Calculated properties

Task: estimate the HSE06 result for the (010) surface of BiMnSe3 [P21/m] (7.3 Å film).
Answer: net magnetic moment 0.8 μB/atom

Task: estimate the LDA result for Ge incorporated on the W sublattice (site 2 of 2) in monoclinic WO3 [P21/c] (1 in every 8 substituted) (remark: doubtful: it includes the strain energy of another functional's geometry).
Answer: substitution energy 6.8 eV

Q: What does PBEsol give for the (110) surface of IrNi4Zn5 [P4/mmm] (4.1 Å film)?
A: The surface energy is 1.7 J/m2.

Task: estimate the r2SCAN result for monoclinic La2NiAgZn [P21/m].
Answer: lattice constant a 7.376 Å, lattice constant b 4.548 Å, lattice constant c 7.592 Å and β of the conventional cell 112.4 °